DFT results

| crystal | space group | system | method | remark | vacuum work function [eV] | measured |
|---|---|---|---|---|---|---|
| Ta | Im-3m | (001) surface, 14.8 Å film | r²SCAN+SOC | - | 3.77 | work function = 4.15 eV (single crystal, (001) face) |
| MgRhSi2 | Cmcm | (010) surface, 17.9 Å film | DFT (PBEsol) | - | 3.65 | - |
| Heusler HfPd2Sn | Fm-3m | (110) surface, 4.6 Å film | DFT (r2SCAN) | - | 4.17 | - |
| HfTi3Bi2P2 | P3m1 | (11-20) surface, 9.2 Å film | BEEF-vdW | - | 4.36 | - |
| orthorhombic In4GaTe5 (100) | #71 | film thickness 8.6 Å | hybrid DFT (HSE06) | - | 4.50 | - |
| W4Ni3 | Cm | (010) surface, 5.3 Å film | SOGGA | doubtful: the cells may differ in a second way, such as a distortion that only some of them made, so their differences needn't come from the stated change | 4.31 | - |
| rhombohedral Pt3B2 (10-10) | #167 | film thickness 3.4 Å | MGGAC | - | 5.00 | - |
| Ba2Sr2Zn | - | (001)-oriented slab, ~13 Å thick, indexed on the ordered crystal's axes, outermost Sr replaced by Eu | HSE12s | - | 2.49 | - |
| hexagonal Y3PtAl3Ge2 (10-10) | #189 | film thickness 12.0 Å | hybrid DFT (HSE06) | - | 3.03 | - |
| Ti2Rh4Ni2B | I4/mmm | (101) surface, 17.7 Å film | DFT (r2SCAN) | - | 5.25 | - |
| monoclinic Ba2Ca3Ag2 (110) | #12 | film thickness 12.6 Å | rev-vdW-DF2 | - | 2.65 | - |
| cubic TiVCoAl (110) | #216 | film thickness 4.2 Å | PBEsol+SOC | - | 4.23 | - |
| orthorhombic Ti3VC3 (001) | #63 | film thickness 8.6 Å | DFT (LDA) | - | 4.40 | - |
| V4Ni2P3 | - | (010)-oriented slab, ~10 Å thick ({10-10} of the parent hexagonal lattice), outermost V replaced by Ta | hybrid DFT (HSE06) | - | 3.93 | - |
| In8TeS2Se5 | - | neutral vacant In site (Va_In) (site 1 of 8) in a sheet, 32-atom simulation cell | DFT (LDA) | doubtful | 5.55 | - |
| Sc2SiTe | R-3m | (10-10) surface, 3.4 Å film | hybrid DFT (HSE06) | - | 4.19 | - |
| HfMoSi | P-62m | (10-10) surface, 12.1 Å film | DFT (PBEsol) | - | 4.13 | - |
| orthorhombic Ir2Ni (001) | #62 | film thickness 11.8 Å | hybrid DFT (HSE06) | - | 5.15 | - |
| tetragonal BSi2P (110) | #122 | film thickness 12.3 Å | hybrid DFT (HSE06) | doubtful: the run may have ended in a false, metastable or unconverged electronic or spin state | 4.96 | - |
| MgNbOsGa | F-43m | (110) surface, 11.0 Å film | HISS+SOC | - | 4.31 | - |
| Ti2Ni2Al | P4/mbm | (101) surface, 9.6 Å film | hybrid DFT (HSE06) | - | 3.66 | - |
| Y4CSn2 | I4/mmm | (100) surface, 11.8 Å film | AM05 | - | 2.75 | - |
| Sc6RhAs2 | P-62m | (10-10) surface, 19.0 Å film | DFT (PBEsol) | - | 3.04 | - |
| TaRh3 | - | (111) film, about 11 Å thick, with Zn for the outermost Rh | DFT (PBEsol) | - | 4.69 | - |